crystal, space group, system, method, remark, result
gaseous Sc(NH2)(OiPr)2⁺, -, "doublet, cation of: amidodiisopropoxoscandium", ωB97X-D3(BJ), -, Sc–N separation 2.311 Å; central atom–ligand distance d(Sc–O) 1.811 Å; smallest ∠(N–Sc–O) 109 °; largest angle subtended at Sc by N and O 110 °; O-Sc-O bond angle 122 °
reaction Ti(CH3)Cl3* → Ti(CH2)Cl3* + H* on Si-terminated C54-TiSi2(111) precovered with 17.6 H per nm², -, 1.36 nm² cell, rev-vdW-DF2, "the layer has a lower arrangement that the search missed; the surface itself rearranges; the layer rearranges into a higher form than its reference, and a lower one may exist; the search may have missed a lower arrangement of the layer; may include a further rebuilding of the surface", "breaking C-H bond distance at the TS 1.66 Å; absolute value of the transition-state imaginary frequency, frozen slab 1148 cm^-1; net charge on the adsorbate at the saddle point (Bader partitioning) -1.27 e; ZPE correction to Ea,fwd -0.16 eV"
monoclinic HfO2, P21/c, "Sn on Hf's site next to Sr on Hf's site, charge -1, spin 1/2, about C1 symmetry, nucleus: Hf with 7 O at 2.04 to 2.21 Å, 2.17 Å from the atom with the most spin", HSE06, this charge is never the stable one; the isotropic part lacks core polarization, ¹⁷⁷Hf isotropic hyperfine parameter a_iso -9.62 MHz; ¹⁷⁷Hf anisotropic hyperfine parameter b (A∥ = a + 2b) -0.50 MHz
the aqueous oxidation of the Ge-H bond of GeH2(GeH3)-H (a cluster model of germanium) by ClO⁻, -, "3 further explicit waters, etchant at 1 mol/L, one-step oxidation", r2SCAN-D4/SMD//B3LYP-D4, this method missed its lab check, "Gibbs energy change ΔG for forming the prereaction complex from the separated reactants at 25 °C 30.8 kJ/mol; Gibbs energy of the transition state relative to the separated reactants (Ge-O forms, H-O forms, Ge-H breaks and O-Cl breaks, 25 °C) 79.1 kJ/mol; Gibbs free energy change from the separated reactants to the product complex at 25 °C -312.6 kJ/mol"